[B3LYP-D4/C-PCM with no outer waters] aqueous [Al(C3H7NO2)(OH)(H2O)4]²⁺, octahedral, singlet, ligand bound by 1 carboxyl O, protonated at amine N; ligand, in any protonation state: L-alaninate: highest harmonic frequency = 3855 cm-1
[B3LYP-D4/C-PCM with no outer waters] aqueous [Fe(NH2OH)(OH)(H2O)4]⁺, octahedral, quintet, ligand bound by 1 amine N, protonated at O on N; ligand, in any protonation state: hydroxylamine: highest harmonic frequency = 3834 cm-1
[B3LYP-D4/C-PCM with no outer waters] [Co(C4H4O6)(H2O)4]⁺ in aqueous solution, octahedral, singlet, ligand bound by 1 alcohol O and 1 carboxyl O, protonated at alcohol O and carboxyl O; ligand, in any protonation state: L-tartrate: highest harmonic frequency = 3794 cm-1
[B3LYP-D4/C-PCM with no outer waters] [YF3(OH)(H2O)2]− in water, distorted octahedral, S = 0: highest harmonic frequency = 3848 cm-1
[B3LYP-D4/C-PCM with no outer waters] aqueous species Co(C3H4N2)(H2O)5²⁺, octahedral, quartet, ligand bound by 1 ring N, protonated at ring N; ligand, in any protonation state: imidazole: highest harmonic frequency = 3830 cm-1
[B3LYP-D4/C-PCM with no outer waters] aqueous species Al(C2H7O7P2)(H2O)4²⁺, octahedral, singlet, ligand bound by 2 phosphoryl O, protonated at alcohol O and phosphoryl O ×3; ligand, in any protonation state: 1-hydroxyethane-1,1-diphosphonate: highest harmonic frequency = 3807 cm-1
[B3LYP-D4/C-PCM with no outer waters] [BiF4(H2O)]− in water, spin singlet, distorted square-pyramidal coordination: highest harmonic frequency = 3829 cm-1
[B3LYP-D4/C-PCM with no outer waters] aqueous [Co(C6H4O2)(OH)(H2O)]⁻, distorted tetrahedral, quartet, ligand bound by 2 phenolic O; ligand, in any protonation state: catecholate: highest harmonic frequency = 3820 cm-1